Task: estimate the r²SCAN result for the (010) surface of Y3Ir2PdIn2Sn (Amm2) (ending in half a plane of YPdSn over In).
Answer: shift of the outer Pd atoms toward the vacuum, relative to the slab midplane -0.15 angstrom, shift of the outer Y atoms toward the vacuum, relative to the slab midplane -0.29 angstrom and shift of the outer Sn atoms toward the vacuum, relative to the slab midplane 0.15 angstrom

Task: estimate the r²SCAN result for an AlNaF4(0 0 1) slab (Cmcm) (outermost layer half a plane of F, subsurface NaAlF).
Answer: surface formation energy 0.7 J/m^2

Q: What does r²SCAN give for a WTa3(1 0 1) slab (Immm) (outermost layer W, subsurface Ta)?
A: The work function φ is 3.7 eV.

Q: What does r²SCAN give for the (100) surface of WN (Cm) (ending in N over W)?
A: The work function φ is 4.8 eV.
Measurements on WN (phase not stated) find a work function of 5 eV (capacitor top electrode material).

Task: estimate the r²SCAN result for Ca4GeN4 (P21/c).
Answer: nearest-neighbour bond length d(Ge–N) 1.88 angstrom and nearest-neighbour bond length d(Ca–N) 2.33 angstrom

Q: What does r2SCAN+U on a learned potential's paths give for diffusion of interstitial La in trilayer nickelate Ni3La4O8 (ion charge: 3, path: the easiest)?
A: The Em is 4.12 eV.

Task: estimate the r²SCAN result for an IrCuCa3O6(0 1 0) slab (C2/c) (outermost layer Ca2O2, subsurface Ca).
Answer: atom-projected moment m of the Cu atoms closest to the surface 0.62 Bohr magnetons and atom-projected moment m of the Ir atoms closest to the surface 0.42 Bohr magnetons

Task: estimate the r²SCAN result for an IrRhSr2O6(3 1 0) slab (C2/m) (outermost layer Sr, subsurface O).
Answer: work function φ 3.4 eV

Q: What does r2SCAN with HSE06 band edges give for a H interstitial in Pt3Ta2Se8 (Pbam) (under the most favorable growth conditions for the defect)?
A: The formation energy at the VBM for charge state +1 is 0.15 eV and the formation energy at the VBM for charge state 0 is 1.28 eV.

Q: What does r2SCAN with HSE06 band edges give for Zn vacancy in BaZn2O3 (Immm) (in the growth that favours it most)?
A: The formation energy at the VBM for charge state +2 is 2.45 eV, the formation energy at the VBM for charge state +1 is 2.68 eV, the formation energy at the VBM for charge state 0 is 3.00 eV and the formation energy at the VBM for charge state -2 is 4.05 eV.

Task: estimate the r²SCAN result for Ti on Hf's site next to a vacancy of Hf in HfSiO4 (I41/amd) (remark: Ti_Hf–v_Hf(-5) may not be converged; v_Hf(-4) may not be converged).
Answer: E_bind (positive if bound) for Ti_Hf (q = -1) + V_Hf (q = -4) -> (Ti_Hf–V_Hf) (q = -5) -1.20 eV

Q: What does DD-RSH-CAM give for P substituting for N in α-Si3N4 (6c site (0.0, 0.69, 0.04)) (remark: further charges may be stable)?
A: The ZPL of the conduction-band-to-defect transition (initial charge state +1) is 5.64 eV, the structural relaxation energy after a defect of charge +1 captures an electron is 0.81 eV, the average phonon energy for electron capture in charge state +1 is 85 meV, the lower-bound estimate of the Huang–Rhys parameter S for electron trapping in charge state +1 is 9.5, the classical electron capture barrier ΔEb (initial charge +1) is 7.25 eV and the PL band maximum ħω_max for radiative capture of a CBM electron in charge state +1 is 4.83 eV.

Task: estimate the r2SCAN with HSE06 band edges result for vanadium substituting for Sb in double perovskite SmSr2SbO6 (remark: further charges may be stable).
Answer: no. of unpaired electrons for defect charge +2 0.00, no. of unpaired electrons for defect charge 0 0.00, no. of unpaired electrons for defect charge -1 1 and no. of unpaired electrons for defect charge -2 2

Task: estimate the r2SCAN+rVV10 result for a random mixed crystal of InAsSb (37.8% Sb) (F-43m).
Answer: ΔEf -0.3 eV per atom

Task: estimate the r²SCAN result for a Sc5CP2(1 0 0) slab (Pbam) (outermost layer Sc, subsurface Sc and P).
Answer: work function φ 3.3 eV

Task: estimate the r2SCAN+U+rVV10 result for a VOCl(0 0 1) slab (Pmmn) (outermost layer Cl, subsurface V).
Answer: surface formation energy 0.1 J/m^2

Task: estimate the r2SCAN+rVV10 with HSE06 band edges result for Dy substituting for Cd in BeCd3Te4 (I-42m) (2a site at x = 0, y = 0, z = 0, growth conditions giving the lowest defect formation energy) (remark: further charges may be stable).
Answer: E_form (EF at midgap) 1.26 eV

Task: estimate the HSE result for Hf on Al's site in wurtzite AlN (P63mc).
Answer: transition level ε(0/+1) measured from the VBM 4.94 eV, transition level ε(0/+1) measured down from the CBM 0.66 eV, transition level ε(−1/0) measured from the VBM 5.45 eV and transition level ε(−1/0) measured down from the CBM 0.15 eV

Task: estimate the r²SCAN result for a random mixed crystal of (Cr0.75Nb0.25)2B3 (Cmcm).
Answer: average sphere-integrated spin moment magnitude per Cr atom 1.43 Bohr magnetons

Task: estimate the HSE result for a SnAl4O7(1 0 0) slab (Pmn21) (outermost layer AlO, subsurface O, from the bulk band edges).
Answer: ionization potential (IP) 7.0 eV

Task: estimate the r2SCAN with HSE06 band edges result for Mn substituting for Ge in AlTlGeS3 (P21/m) (remark: further charges may be stable).
Answer: no. of unpaired electrons for defect charge 0 5 and no. of unpaired electrons for defect charge -2 5

Q: What does HSE give for UEuI6 (C2/c)?
A: The computed monolayer band gap is 1.43 eV.

Task: estimate the r2SCAN with HSE06 band edges result for O on P's site in RhSbP (P21/c) (in the growth that favours it most).
Answer: formation energy at the VBM for charge state +1 2.25 eV, formation energy at the VBM for charge state 0 2.68 eV and formation energy at the VBM for charge state -1 3.12 eV

Q: What does r²SCAN give for a neutral Co vacancy in CoLaGe3 (I4mm) (Co-rich conditions)?
A: The formation energy of the unrelaxed defect is 1.58 eV and the change in total magnetization is 0.0 Bohr magnetons.

Task: estimate the HSE result for a Gd2BaO4(1 1 1) slab (Fd-3m) (outermost layer half a plane of Gd, subsurface Ba, from the bulk band edges).
Answer: ionization potential (IP) 2.6 eV

Q: What does r2SCAN with HSE06 band edges give for Al substituting for Zr in ZrCaGeO5 (P-1) (1a (0, 0, 0)) (remark: further charges may be stable)?
A: The transition level ε(−1/0) measured from the VBM is 1.82 eV and the transition level ε(−1/0) measured down from the CBM is 3.84 eV.

Task: estimate the r²SCAN result for a LuB2C2(1 0 0) slab (P4/mbm) (outermost layer half a plane of Lu, subsurface B).
Answer: isotropic surface stress f (tensile positive) 0.2 N/m

Task: estimate the r²SCAN result for the (10-1) surface of CsCeF5 (P21/c) (ending in F (out of 3 F) over F, half a plane of F, 2 F, F, CsCeF3, Cs2Ce2F2, CsCeF3, F, 2 F and 3 F, from the bulk band edges).
Answer: ionization potential (IP) 8.8 eV

Q: What does r2SCAN with HSE06 band edges give for an O vacancy in Al2La4O9 (P21/c) (Wyck. 4e, frac. coords [0.43, 0, 0.11]) (remark: further charges may be stable)?
A: The emission linewidth at 300 K for hole capture by the +1 charge state is 0.57 eV.

Q: What does r2SCAN with HSE06 band edges give for O vacancy in BaMg(CO3)2 (R-3)?
A: The no. of unpaired electrons for defect charge +2 is 0.00, the no. of unpaired electrons for defect charge +1 is 1, the no. of unpaired electrons for defect charge 0 is 0.00 and the no. of unpaired electrons for defect charge -1 is 1.

Q: What does r2SCAN+rVV10 with HSE06 band edges give for a S interstitial in GeSiS3 (P21/c) (under the most favorable growth conditions for the defect) (remark: further charges may be stable)?
A: The E_form (EF at midgap) is 1.20 eV.

Q: What does r2SCAN+rVV10 with HSE06 band edges give for Sn substituting for Sb in cubic K2CsSb (under the most favorable growth conditions for the defect)?
A: The formation energy at the VBM for charge state +1 is 0.01 eV, the formation energy at the VBM for charge state 0 is 0.42 eV and the formation energy at the VBM for charge state -1 is 1.56 eV.